## trigonal ordered ZnS<sub>0.875</sub>Se<sub>0.125</sub> (P3m1), at 20 GPa
DFT (PBEsol) results
remark: doubtful
m<sub>e</sub>*: 0.20 m0

## rhombohedral MgPbSe<sub>2</sub> (R3m)
RPBE+U results
m<sub>e</sub>*: 0.55 m0

## K2AgVS4 (Fddd)
revPBE results
m<sub>e</sub>*: 3.16 m0

## rhombohedral thallium bismuth diselenide (R-3m), at 3 GPa
LAK results
m<sub>e</sub>*: 0.16 m0

## wurtzite copper monochloride (P6<sub>3</sub>mc), -0.8% [1-100] uniaxial strain
DFT-LDA results
m<sub>e</sub>*: 0.18 m0
experiment: unstrained CuCl (F-43m): electron mass = 0.43 m_e

## monoclinic Mg<sub>6</sub>SSe<sub>5</sub> (Cm)
vdW-DF-cx+U results
m<sub>e</sub>*: 0.21 m0

## orthorhombic ordered W<sub>0.75</sub>Mo<sub>0.25</sub>S<sub>2</sub> (Imm2), +1.5% (010) biaxial strain
DFT-LDA results
remark: doubtful
m<sub>e</sub>*: 0.57 m0

## orthorhombic HfPb<sub>2</sub>S<sub>6</sub>Sn (Pmm2)
GLLB-SC results
m<sub>e</sub>*: 1.07 m0

## orthorhombic Li<sub>3</sub>PS<sub>2</sub>Se<sub>2</sub> (Fmm2), under uniaxial strain of -4.5% in the [001] direction, other dimensions fixed
DFT (PBEsol) results
m<sub>e</sub>*: 0.57 m0

## Mg2GeSiO6 (Cc), +1.5% shear strain between [100] and [010]
RPBE results
m<sub>e</sub>*: 0.46 m0

## monoclinic ordered WS<sub>1.75</sub>Se<sub>0.25</sub> (Pm), -0.5% [010] uniaxial strain
PBE+D3(BJ) results
remark: doubtful
m<sub>e</sub>*: 0.59 m0

## InB5Al2N8 (I-4m2)
DFT (PBE) results
m<sub>e</sub>*: 0.49 m0